First-principles data

tetragonal chalcocite (Cu$_2$S)
functional: HSE06 hybrid DFT
B (HSE06): 88 GPa
shear modulus (HSE06): 24 GPa
HSE06 Young's modulus: 66 GPa

Al$_2$SiTe (space group Pna2$_1$)
functional: diffusion Monte Carlo on cohesion (with LDA's fixed nodes, against r2SCAN)
DMC correction to E$_{coh}$: 0.00 eV per atom